monoclinic rubidium lanthanum indium oxide (Rb3La2InO6) (C2/m, no. 12) / r²SCAN / nearest-neighbour bond length d(In–O) 2.28 Å / nearest-neighbour bond length d(La–O) 2.45 Å / nearest-neighbour bond length d(Rb–O) 2.87 Å
tetragonal iron rhodium zinc germanide (FeRh4Zn2Ge) (P4/mmm, no. 123) / HSE06 / calculated electronic band gap 0.00 eV